GaB₄P₅ (Cm, No. 8) (biaxially strained by +1.2% in the (001) plane) was studied in PET-OMat-S (machine-learned potential), where its average volume per atom equals 13.5 Å^3/atom.

Within PBE, ScGaAl₂O₆ (R3, No. 146) (R3 ordering, 50% unlike pairs) (remark: doubtful: it includes the strain energy of another functional's geometry) is found to have a relative energy vs. the R3 ordering with 100% heteroatomic pairs of 7.387 meV/atom.